- Hf2GaC (space group R3m, no. 160): HSE06 (remark: doubtful: it includes the strain energy of another functional's geometry) energy relative to the P63/mmc structure 37.74 meV/atom
- Zr3SeTe5 (space group P3m1, no. 156), biaxial ε∥ = +1.6%, (0001) plane: LDA (VWN) density of states within about 0.2 eV of the Fermi level 0.286 states/eV per atom
- Cd4MgSeTe4 (space group R3m, no. 160): PET-OMat-S (machine-learned potential) lowest optical phonon at the zone centre (negative if imaginary) 19.93 cm⁻¹
- CaCd3F4Cl4 (space group Pm, no. 6): r2SCAN+D3(BJ) mean electron effective mass 0.46 m_e